First-principles data

BeCd5S4Te2 (P3m1) by DFT-PBEsol -> G_Hill 17.21 GPa, VRH Young's modulus 46.82 GPa, c11 77.36 GPa, c12 44.21 GPa, c13 40.07 GPa, c33 102.7 GPa
MgSnF6 (Fm-3m) by MACE-MPA-0 (machine-learned potential) -> G_Hill 40.85 GPa, VRH Young's modulus 102.9 GPa, c11 168.7 GPa, c12 22.64 GPa, c44 27.11 GPa, Poisson's ratio (Voigt–Reuss–Hill average) 0.260
LaCrH₆ (R3̄m, #166) by MACE-MPA-0 (machine-learned potential) (remark: not the ground state) -> G_Hill 26.96 GPa, VRH Young's modulus 69.51 GPa, c11 142.7 GPa, c12 42.46 GPa, c13 32.06 GPa, c33 54.67 GPa
Ti6CuTe2 (P-62m) by PET-MAD-S 1.6 (machine-learned potential) -> G_Hill 60.96 GPa, VRH Young's modulus 156.8 GPa, c11 201.9 GPa, c12 86.91 GPa, c13 84.27 GPa, c33 187.8 GPa
Mn₃NiAl₄ (C2/m, #12) by PET-OMat-S (machine-learned potential) (remark: doubtful: it relaxed to a cell whose proportions differ from the given one's by over 8%) -> G_Hill 60.90 GPa, VRH Young's modulus 155.9 GPa, frequency of the highest optical mode at Γ in the computed cell 377.4 cm^-1, Poisson's ratio (Voigt–Reuss–Hill average) 0.280, longitudinal sound velocity vl (polycrystalline) 6.082 km s⁻¹, polycrystalline transverse sound velocity 3.360 km s⁻¹
Zr4ZnCdC2 (P-6m2) by PET-MAD-S 1.6 (machine-learned potential) -> G_Hill 52.43 GPa, VRH Young's modulus 135.0 GPa, c11 222.0 GPa, c12 60.43 GPa, c13 52.53 GPa, c33 183.9 GPa
La₃Au₃Bi₂AsH₃ (R3, #146) by PET-MAD-S 1.6 (machine-learned potential) -> G_Hill 28.57 GPa, VRH Young's modulus 73.79 GPa, c11 105.7 GPa, c12 38.39 GPa, c13 39.61 GPa, c33 86.58 GPa
TiTa2Mo (Pm-3m) by EAM (force field) -> G_Hill 65.94 GPa, VRH Young's modulus 175.8 GPa, frequency of the highest optical mode at Γ in the computed cell 255.6 cm^-1, energy relative to the ordered Fm3̄m structure -1.244 meV per atom, Poisson's ratio (Voigt–Reuss–Hill average) 0.333, longitudinal sound velocity vl (polycrystalline) 4.655 km s⁻¹
Zn3Hg4STe6 (R3m) by PET-OMAD-S (machine-learned potential) -> G_Hill 14.02 GPa, VRH Young's modulus 38.07 GPa, c11 63.09 GPa, c12 34.70 GPa, c13 31.49 GPa, c33 82.15 GPa
Ta4RhAl (I422) by MACE-MPA-0 (machine-learned potential) -> G_Hill 56.60 GPa, VRH Young's modulus 156.9 GPa, c11 319.5 GPa, c12 213.6 GPa, c13 172.7 GPa, c33 310.8 GPa
La₂Cu₃Sn₆ (I4mm, #107) by PET-OMat-S (machine-learned potential) -> G_Hill 22.09 GPa, VRH Young's modulus 59.55 GPa, c11 108.8 GPa, c12 40.91 GPa, c13 45.15 GPa, c33 109.0 GPa
Cs₂RbCrF₆ (Fm3̄m, #225) by LDA+U -> G_Hill 19.12 GPa, VRH Young's modulus 50.72 GPa, c11 103.7 GPa, c12 21.07 GPa, c44 10.75 GPa, largest local spin magnetic moment μ_spin 2.529 Bohr magnetons
Ta₂TiBi (Cmcm, #63) by PET-MAD-S 1.6 (machine-learned potential) -> G_Hill 32.44 GPa, VRH Young's modulus 89.11 GPa, Poisson's ratio (Voigt–Reuss–Hill average) 0.374, longitudinal sound velocity vl (polycrystalline) 3.515 km s⁻¹, polycrystalline transverse sound velocity 1.579 km s⁻¹, ΘD (elastic) 196.2 K
MoFeIr2 (P4/mmm) by MACE-MPA-0 (machine-learned potential) -> G_Hill 177.3 GPa, VRH Young's modulus 441.7 GPa, c11 471.8 GPa, c12 201.8 GPa, c13 191.3 GPa, c33 495.7 GPa
Li₂USe₃ (C2/m, #12) by SevenNet-0 (machine-learned potential) -> G_Hill 13.96 GPa, VRH Young's modulus 37.16 GPa, Poisson's ratio (Voigt–Reuss–Hill average) 0.331, longitudinal sound velocity vl (polycrystalline) 3.046 km s⁻¹, polycrystalline transverse sound velocity 1.533 km s⁻¹, ΘD (elastic) 180.6 K
Mo₃GaC₂ (P6₃/mmc, #194), constrained to the Cr₃GaC₂ lattice by PET-OMat-S (machine-learned potential) -> G_Hill 150.0 GPa, VRH Young's modulus 410.7 GPa, c11 650.3 GPa, c12 437.1 GPa, c13 471.1 GPa, c33 652.4 GPa